Calculated properties

compound	space group	theory	result
tetragonal PtNi2Al3	No. 123	DFT-r2SCAN	mass per unit volume 8.617 g/cc; average nearest-neighbor distance ⟨d_NN⟩ 2.514 Å; unit cell dimension a 2.935 Å; lattice constant c 8.799 Å; average nearest-neighbor distance at the 14-coordinate Pt site 2.773 Å
orthorhombic Pb2SeS3	No. 26	DFT-r2SCAN	unit cell dimension a 7.613 Å; lattice parameter b 6.244 Å; lattice constant c 6.226 Å; mass per unit volume 6.615 g/cc; average nearest-neighbor distance ⟨d_NN⟩ 2.462 Å
orthorhombic MgCdNi4Ga2	No. 65	vdW-DF2	mean atomic volume 15 Å³ per atom
cubic Rb2SiF6	No. 225	PBE0@PBE	calculated energy gap 10.4 eV